Computed values

## trigonal Sn2K3Rb3O3I4 (P-3m1), Te_I center
r²SCAN+rVV10, against HSE06's band edges results
dopant acceptor ionisation energy from the valence-band edge: 1.09 eV
deepest defect transition level, from the nearer of the VBM and CBM: 1.09 eV